{"compound": "amorphous Si3N4 film surface (4.3 NH2/nm² and 4.3 NH/nm²) against amorphous SiO2 film surface (4.1 OH/nm²)", "system": "initial uptake of methoxo(methyl)bis(methylcyclopentadienyl)hafnium with no inhibitor, precursor partial pressure 10 Pa", "method": "transition-state theory on r2SCAN+rVV10 (no better than guessing on published processes)", "remark": "this method missed its lab check on sticking probabilities; first steps on ideal surfaces, not a film's selectivity; one patch of a glass that a learned potential made; the reference surface relaxed to a lower form; the slab has a lower form; this approach missed its lab check on selectivity", "orders of magnitude by which the uptake rate on Si3N4 exceeds that on SiO2 at 150 °C": -8.4, "orders of magnitude by which the uptake rate on Si3N4 exceeds that on SiO2 at 250 °C": -7.8, "orders of magnitude by which the uptake rate on Si3N4 exceeds that on SiO2 at 350 °C": -6.8}